Crystal, Case, Functional, Remark, BDE(0 K) [eV]
the gas-phase dissociation ZrO(OH) → Zr(OH) + O, -, PBE0-D3(BJ)//ωB97X-D3(BJ), not checked against measurements, 7.73
reaction NiCl2(AsH3)(g) → NiCl2(g) + AsH3(g), -, ωB97M-V//ωB97X-D3(BJ), not checked against measurements, 0.61
gas-phase dissociation GaCp → Ga + Cp, -, r²SCAN-D4//ωB97X-D3(BJ), not checked against measurements, 3.58
the gas-phase dissociation La(tBu)Cl2 → LaCl2 + tBu, -, B2GP-PLYP-D3(BJ)//ωB97X-D3(BJ), not checked against measurements, 2.52
gas-phase dissociation Hf(NH2)3(NMe2) → Hf(NH2)2(NMe2) + NH2, -, B2GP-PLYP-D3(BJ)//ωB97X-D3(BJ), not checked against measurements, 4.58
reaction GaCl(NH3)(g) → GaCl(g) + NH3(g), -, CCSD(T)//ωB97X-D3(BJ), not checked against measurements, 0.36
the gas-phase dissociation tBuF → CH3CFCH3 + CH3, parent molecule: tert-butyl fluoride, B2GP-PLYP-D3(BJ)//ωB97X-D3(BJ), not checked against measurements, 3.70
gas-phase dissociation ZnEt(OMe) → Zn(OMe) + C2H5, -, B2GP-PLYP-D3(BJ)//ωB97X-D3(BJ), not checked against measurements, 2.89